Calculated properties

Q: What does r²SCAN+rVV10 give for monoclinic HfO2 of space group P21/c doped with Al (6.25% of cation sites) and Si (3.12% of cation sites), compensated by vacancies on 1.56% of O sites (stress-free, Hf29Al2SiO63 SQS supercell, one configuration)?
A: The mean static permittivity (at fixed strain) is 16.9, the lowest principal static permittivity (at fixed strain) is 14.3, the middle principal static permittivity (at fixed strain) is 17.2 and the highest principal static permittivity (at fixed strain) is 19.3.